{"compound": "Mg3Cu3In", "space_group": "R-3m", "system": "using the Mg3Rh3In cell parameters", "method": "DFT (PBEsol)", "remark": "doubtful", "N(E) within ~0.2 eV of EF [states/eV per atom]": 0.322}
{"compound": "Ta8Al", "space_group": "I4/mmm", "system": "biaxially strained by +1% in the (001) plane, cell otherwise fixed", "method": "hybrid DFT (HSE06)", "N(E) within ~0.2 eV of EF [states/eV per atom]": 0.755, "energy relative to the unstrained structure [meV atom⁻¹]": 4.694, "⟨σ∥⟩ (tension positive) [GPa]": 3.939}
{"compound": "VNb2Mn3", "space_group": "P4/mmm", "method": "LDA (VWN)", "N(E) within ~0.2 eV of EF [states/eV per atom]": 0.402}
{"compound": "La2InSi2", "space_group": "Immm", "method": "r2SCAN+D3(BJ)", "N(E) within ~0.2 eV of EF [states/eV per atom]": 0.568}
{"compound": "Au4CuSi", "space_group": "P4/mmm", "method": "DFT (PBEsol)", "N(E) within ~0.2 eV of EF [states/eV per atom]": 0.368, "unscreened plasma energy averaged over polarisation directions [eV]": 7.527, "basal-plane Drude plasma energy ħω_p [eV]": 7.743, "ħω_p,c [eV]": 7.075, "ρ × λ (directional average) [10⁻¹⁶ Ω m²]": 8.735, "in-plane ρ0 × λ (⊥ c) [10⁻¹⁶ Ω m²]": 8.523}
{"compound": "Mg2Al", "space_group": "P63/mmc", "method": "DFT (PBEsol)", "N(E) within ~0.2 eV of EF [states/eV per atom]": 0.425, "unscreened plasma energy averaged over polarisation directions [eV]": 8.356, "basal-plane Drude plasma energy ħω_p [eV]": 8.168, "ħω_p,c [eV]": 8.720, "ρ × λ (directional average) [10⁻¹⁶ Ω m²]": 8.422, "in-plane ρ0 × λ (⊥ c) [10⁻¹⁶ Ω m²]": 8.751}
{"compound": "Ni3Si", "space_group": "P63/mmc", "method": "hybrid DFT (HSE06)", "N(E) within ~0.2 eV of EF [states/eV per atom]": 0.290}
{"compound": "CrB-type YSi", "space_group": "Cmcm", "system": "(100) plane strained biaxially by +1.5%", "method": "TPSS", "N(E) within ~0.2 eV of EF [states/eV per atom]": 0.548, "average band velocity magnitude at EF [10⁵ m/s]": 4.328}
{"compound": "TaV2N3", "space_group": "R32", "system": "using the TaW2N3 cell parameters", "method": "optB88-vdW", "N(E) within ~0.2 eV of EF [states/eV per atom]": 0.099}
{"compound": "CaMg2Hg2", "space_group": "I4/mmm", "system": "using the CaMg2Au2 cell parameters", "method": "AM05", "N(E) within ~0.2 eV of EF [states/eV per atom]": 0.484}
{"compound": "BaMg2Zn", "space_group": "R3m", "method": "DFT (PBEsol)", "N(E) within ~0.2 eV of EF [states/eV per atom]": 0.880, "average band velocity magnitude at EF [10⁵ m/s]": 3.575, "Hill shear modulus [GPa]": 11.81, "isotropic Young's modulus in the Voigt–Reuss–Hill (VRH) scheme [GPa]": 30.56, "C11 [GPa]": 54.40, "C12 [GPa]": 18.53}
{"compound": "TiW5Sb2", "space_group": "P-4m2", "method": "DFT (PBEsol)", "N(E) within ~0.2 eV of EF [states/eV per atom]": 0.528, "Hill shear modulus [GPa]": 109.2, "isotropic Young's modulus in the Voigt–Reuss–Hill (VRH) scheme [GPa]": 284.8, "C11 [GPa]": 441.6, "C12 [GPa]": 139.8, "C13 [GPa]": 150.1}
{"compound": "Y2CuAl", "space_group": "Fm-3m", "method": "WC", "N(E) within ~0.2 eV of EF [states/eV per atom]": 0.898, "average band velocity magnitude at EF [10⁵ m/s]": 2.475}
{"compound": "PtTe", "space_group": "Cmcm", "method": "LDA+SOC", "N(E) within ~0.2 eV of EF [states/eV per atom]": 0.448, "average band velocity magnitude at EF [10⁵ m/s]": 7.437}
{"compound": "EuCo2P2", "space_group": "I4/mmm", "method": "DFT (r2SCAN)", "remark": "doubtful: it relaxed to a cell whose proportions differ from the given one's by over 8%", "N(E) within ~0.2 eV of EF [states/eV per atom]": 0.664, "spin polarization around the Fermi energy [%]": 39.73, "maximum spin magnetic moment on a single atom [μB]": 6.738}
{"compound": "Ba2AuCu", "space_group": "P4/mmm", "method": "hybrid DFT (HSE06)", "N(E) within ~0.2 eV of EF [states/eV per atom]": 0.805}